Computed values

* TiGeSb in Pnma, (101) facet: RPBE hydrogen adsorption energy calculated with the RPBE functional -0.20 eV, energy of adsorption of CH₃ (GGA-RPBE) 0.72 eV, ΔE_H* − ΔE_CH₃* from RPBE -0.92 eV
* NbPt5Si in P4/mmm, (001) surface: RPBE hydrogen adsorption energy calculated with the RPBE functional -0.48 eV
* MgCoGe in P4/nmm, (001) facet: RPBE hydrogen adsorption energy calculated with the RPBE functional 0.25 eV, nitrogen adsorption energy calculated with the RPBE functional 0.55 eV, RPBE adsorption energy of H relative to that of N -0.30 eV
* ordered Hf₀.₅Ti₀.₅N in I4₁/amd, (001) facet: RPBE hydrogen adsorption energy calculated with the RPBE functional -0.24 eV
* Rh₂Te in Cmcm, (010) facet: RPBE hydrogen adsorption energy calculated with the RPBE functional 0.10 eV, energy of adsorption of CO (GGA-RPBE) -0.01 eV, ΔE_H* − ΔE_CO* from RPBE 0.12 eV
* YCu₂P₂ in P3̄m1, (011̄1) facet: RPBE hydrogen adsorption energy calculated with the RPBE functional -0.07 eV, energy of adsorption of CH₃ (GGA-RPBE) 0.67 eV, ΔE_H* − ΔE_CH₃* from RPBE -0.73 eV
* Zr₂GeAs₃ in Pmc2₁, (011) facet: RPBE hydrogen adsorption energy calculated with the RPBE functional -0.48 eV
* Mg2TiNi2 in I4/mmm, (001) surface: RPBE hydrogen adsorption energy calculated with the RPBE functional -0.01 eV, energy of adsorption of CO (GGA-RPBE) -0.53 eV, ΔE_H* − ΔE_CO* from RPBE 0.52 eV